HfSeTe, two-dimensional crystal, +2% in-plane biaxial strain by PBE (remark: doubtful) → electron affinity 4.66 eV
trigonal ordered In0.5Ga0.5S (P-3m1), two-dimensional crystal, 3 monolayers by PBE+D3(BJ) (remark: doubtful) → electron affinity 4.77 eV
rhombohedral InGaSSe (R3m), two-dimensional crystal, 2 monolayers by PBE (remark: doubtful) → electron affinity 4.97 eV
wurtzite aluminum phosphide(10-10) (P6_3mc), 16.7 Å thick film by HSE06 → electron affinity 3.59 eV
monoclinic Hf2ZrS2Se4 (Cm), two-dimensional crystal, 1L by optB88-vdW → electron affinity 5.27 eV
γ-TeO2 (P212121), (010) surface, 10.2 Å film by HSE03 → electron affinity 2.72 eV
ZnTe (zinc telluride), (110) slab, 6.4 Å thick film by HSE06@PBE → electron affinity 3.47 eV; vs experimental value: ZnTe (cubic, F-43m): electron affinity 3.5 eV
rock-salt PbTe (Fm-3m), (110) surface, 18.2 Å film by PBE → electron affinity 3.73 eV; vs experimental value: PbTe (cubic, Fm-3m): electron affinity 4.6 eV (298 K)
rutile (titanium dioxide), (110) slab, 16.2 Å thick film by r2SCANh → electron affinity 5.31 eV; vs experimental value: TiO2 (rutile, P42/mnm): electron affinity 4 eV (single crystal, vacuum-reduced n-type, derived using Au work function 4.9 eV, Au Schottky barrier height)
monoclinic ordered In0.2Ga0.8P(010) (Cm), 7.8 Å thick film by LDA → electron affinity 4.34 eV
monoclinic ordered Hf0.5Zr0.5S2 (C2/m), two-dimensional crystal, 1L by rev-vdW-DF2 → electron affinity 5.47 eV
zinc-blende gallium nitride(110) (F-43m), 8.0 Å thick film by PBE0@PBE → electron affinity 3.55 eV; vs experimental value: GaN (P63mc): electron affinity 4.1 eV (n-type)
zinc-blende tin carbide(110), film thickness: 3.6 Å, termination: H by WC → electron affinity 1.90 eV
zinc-blende GaSb (F-43m), (110) surface, 8.8 Å film by HSE06 → electron affinity 3.72 eV; vs experimental value: electron affinity 4.06 eV (single crystal, (110) face, photoelectric threshold minus gap)
Li2HCl (R-3m), (10-10) surface, 5.8 Å film by PBE+D3(BJ) → electron affinity 1.28 eV
polar orthorhombic hafnium oxide(100) (Pca2_1), 7.8 Å thick film by PBEsol → electron affinity 3.18 eV; vs experimental value: HfO2 (phase not stated): electron affinity 2.7 eV
3R-MoSe2 (R3m), sheet, 4 layers by LDA (remark: doubtful) → electron affinity 4.45 eV
orthorhombic TiPtSi2(100) (Pmn2_1), 3.6 Å thick film by PBE → electron affinity 3.82 eV
InGa3P2As2 (Cm), (010) surface, 10.0 Å film by HSE06@PBE → electron affinity 3.98 eV
ordered Sb2Se0.5S2.5, two-dimensional crystal by HSEsol (remark: doubtful) → electron affinity 4.76 eV
Sn3Se4S2, two-dimensional crystal by PBEsol → electron affinity 5.21 eV
orthorhombic GaAl2P3(100) (Imm2), 5.8 Å thick film by WC → electron affinity 5.20 eV
hexagonal Na3Bi (P63/mmc), (10-10) surface, 4.7 Å film by PBEsol → electron affinity 2.53 eV
LaH3 (Fm-3m), (110) surface, 5.8 Å film by PBEsol → electron affinity 1.65 eV